Simulation summary

| Crystal | Case | Theory | Remark | Result |
|---|---|---|---|---|
| an O vacancy near the interface of Si4O5N2 on Si(001) | 1.3 Å into the amorphous Si4O5N2 from interface 2, at a site bonded to 2 Si | HISS | one site in one model; the same calculation in HSE06 missed its lab check | effective U for charge state +1 -1.69 eV |
| substitutional nitrogen impurity (N_O) in low-density (5.53 g cm⁻³) amorphous InGaZnO₄ | fourfold O site in the pristine host, with Zn at 1.98 Å and In at 2.15, 2.40 and 2.40 Å | HSE06 | a learned potential made the glass; not checked against measurements, and a related check on crystals missed; a single hole may be bound too weakly; one site in one model | defect correlation energy U_eff -0.62 eV |